Si2 Ta1 [P6₂22], Rh in solid solution, rich limits set by the pure elements or spontaneous vacancies, ignoring other compounds
functional: RPBE on r²SCAN geometries
remark: the same calculation in r2SCAN missed its lab check
activation energy for Si-vacancy-mediated diffusion at equilibrium under Ta-rich conditions, referenced to the most stable site: 1.78 eV
equilibrium activation energy for diffusion by the Si vacancy mechanism, relative to its most stable site (Si-rich limit): 3.42 eV